formula  symmetry  theory  result
SrCa2MgRh  P4/mmm, no. 123  DFT-r2SCAN  electric field gradient V_zz at Rh -8.18 ×10²¹ V/m²; asymmetry parameter of the electric field gradient at Rh 0.00
K3Y3HfSe8  R-3m, no. 166  r²SCAN+rVV10  electric field gradient V_zz at K -1.65 ×10²¹ V/m²; asymmetry parameter of the electric field gradient at K 0.21; abs(C_Q) for K 2.40 MHz; highest K NQR frequency 1.21 MHz; electric field gradient V_zz at Y 1.72 ×10²¹ V/m²; asymmetry parameter of the electric field gradient at Y 0.27
BaGeF  R-3m, no. 166  DFT-r2SCAN  electric field gradient V_zz at Ba -0.69 ×10²¹ V/m²; asymmetry parameter of the electric field gradient at Ba 0.00; abs(C_Q) for Ba 3.93 MHz; highest Ba NQR frequency 1.97 MHz; electric field gradient V_zz at Ge -9.04 ×10²¹ V/m²; asymmetry parameter of the electric field gradient at Ge 0.00
Ni2InSe3  P-3m1  DFT-r2SCAN  electric field gradient V_zz at In -7.89 ×10²¹ V/m²; asymmetry parameter of the electric field gradient at In 0.01; abs(C_Q) for In 147 MHz; highest In NQR frequency 24.6 MHz; electric field gradient V_zz at Se -7.48 ×10²¹ V/m²; asymmetry parameter of the electric field gradient at Se 0.62